Simulation summary

r²SCAN+rVV10 gives Sn₃AgK₃Se₈ (P4/nbm, #125) a mass per unit volume of 4.60 g/cm³, an energy above the lowest-energy combination of other phases of 2 meV per atom and an atomization energy per atom of 3.32 eV per atom. In the lab, it shows a density of 4.592 g/cm³ (tetragonal, single crystal, calculated from X-ray cell).
r²SCAN predicts that Tl4Ru4O13 (Pmma) has a mass per unit volume of 8.82 g/cm³, an energy above the lowest-energy combination of other phases of -7 meV per atom, an atomization energy per atom of 4.42 eV per atom and a density of states at the Fermi level of 0.21 per eV per atom.
r²SCAN predicts that Co₂Mg₃Ge (Fd3̄m, #227) has a mass per unit volume of 4.66 g/cm³, an energy above the lowest-energy combination of other phases of 80 meV per atom, an atomization energy per atom of 3.17 eV per atom and a density of states at the Fermi level of 0.44 per eV per atom.
r²SCAN predicts that HfLu₂K₂O₆ (C2/m, #12) has a mass per unit volume of 6.56 g/cm³, an energy above the lowest-energy combination of other phases of 25 meV per atom and an atomization energy per atom of 6.30 eV per atom.
r²SCAN predicts that Hg₃Ti₅B₄CN (P3m1, #156) has a mass per unit volume of 8.85 g/cm³, an energy above the lowest-energy combination of other phases of 42 meV per atom, an atomization energy per atom of 5.33 eV per atom and a density of states at the Fermi level of 0.34 per eV per atom.
r²SCAN gives Be₃P₂O₈ (R3, #146) a mass per unit volume of 2.91 g/cm³, an energy above the lowest-energy combination of other phases of 35 meV per atom and an atomization energy per atom of 5.82 eV per atom.
r²SCAN+rVV10 predicts that CuBaGeO (P4/nmm, #129) has a mass per unit volume of 6.57 g/cm³, an energy above the lowest-energy combination of other phases of 71 meV per atom, an atomization energy per atom of 4.71 eV per atom and a density of states at the Fermi level of 0.17 per eV per atom.
r²SCAN predicts that Sc2Si2S7 (C2) has a mass per unit volume of 2.53 g/cm³ and an atomization energy per atom of 4.71 eV per atom.